compound	space group	system	theory	remark	result
VMn2Si	Fm-3m	(110) facet, t_film = 7.9 Å	DFT-PBEsol	doubtful	surface energy per unit area 2.95 J m⁻²
Mg2SnSiN4	P21	-	HSE06@PBE	-	theoretical energy gap 3.41 eV